Within DFT (r2SCAN), AuReWTi (P4/nmm) is found to have a magnetization M of 0.00 Bohr magnetons per atom.
HfY2CaRb4O8 (Cmce) was studied in r2SCAN+rVV10, where its magnetization M equals 0.00 Bohr magnetons per atom.
Within r2SCAN+rVV10, Nb3Ge5As (C2) is found to have a magnetization M of 0.00 Bohr magnetons per atom.
Within DFT (r2SCAN), CuMg4O5 (Pnnm) is found to have a magnetization M of 0.00 Bohr magnetons per atom.
Within DFT (PBEsol), Bi2NiAc (P4/nmm) is found to have a magnetization M of 0.00 Bohr magnetons per atom.
ScPrS3 (Pnma) was studied in DFT (r2SCAN) (remark: 4f moments left out), where its magnetization M equals 0.00 Bohr magnetons per atom.
Within DFT (r2SCAN), ScMn4N5 (R-3m) is found to have a magnetization M of 0.00 Bohr magnetons per atom.
NdLaO3 (P3m1) was studied in hybrid DFT (HSE06) (remark: 4f moments left out), where its magnetization M equals 0.00 Bohr magnetons per atom.
SnNi2I6 (R3m) was studied in r2SCAN+rVV10, where its magnetization M equals 0.00 Bohr magnetons per atom.
La3WO6(BO3) (P63) was studied in DFT (r2SCAN), where its magnetization M equals 0.00 Bohr magnetons per atom.
In5Te (Cm) was studied in DFT (r2SCAN), where its magnetization M equals 0.00 Bohr magnetons per atom.
Within DFT (r2SCAN), V12Ag11IF72 (Pm) is found to have a magnetization M of 0.00 Bohr magnetons per atom.